Simulation summary

We ran r2SCAN+SOC on rhenium diboride [R-3m] and found that its DOS within ~0.2 eV of EF is 0.270 states/eV per atom. We ran rVV10 on NbTe2IBr [P-1] and found that its DOS within ~0.2 eV of EF is 0.229 states/eV per atom, its polycrystalline shear modulus in the Voigt-Reuss-Hill approximation is 10.16 GPa, its E_Hill is 26.57 GPa and its Poisson's ratio νH in the Hill approximation is 0.307. We ran TM on BaInGa3 [I-4m2] and found that its DOS within ~0.2 eV of EF is 0.224 states/eV per atom. When PtTe [R-3m] (uniaxially strained by +1.2% along [1-100]) is calculated with rev-vdW-DF2, the DOS within ~0.2 eV of EF is 0.516 states/eV per atom, the average Fermi velocity is 7.206 10⁵ m/s, the E(ε) − E(0) is 0.914 meV/atom and the uniaxial stress σ (positive in tension) is 0.972 GPa. When Ta5W3 [Cmmm] is calculated with MS-PBEl, the DOS within ~0.2 eV of EF is 0.891 states/eV per atom. When Ir2InGa [P4/mmm] is calculated with HSE06, the DOS within ~0.2 eV of EF is 0.254 states/eV per atom, the polycrystalline shear modulus in the Voigt-Reuss-Hill approximation is 85.97 GPa, the E_Hill is 228.4 GPa, the elastic tensor component C11 is 376.7 GPa, the elastic tensor component C12 is 114.6 GPa and the elastic tensor component C13 is 179.9 GPa. We ran rev-vdW-DF2 on Sn3S2SeTe3 [R3] (remark: doubtful: it relaxed to a cell whose proportions differ from the given one's by over 8%) and found that its DOS within ~0.2 eV of EF is 0.426 states/eV per atom, its polycrystalline shear modulus in the Voigt-Reuss-Hill approximation is 9.73 GPa, its E_Hill is 26.76 GPa, its elastic tensor component C11 is 76.84 GPa, its elastic tensor component C12 is 31.61 GPa and its elastic tensor component C13 is 34.05 GPa. We ran LDA on CoAg4Sn [C2/m] and found that its DOS within ~0.2 eV of EF is 0.913 states/eV per atom, its near-EF spin polarization is -58.84 % and its largest local magnetic moment (spin contribution) is 1.384 Bohr magnetons.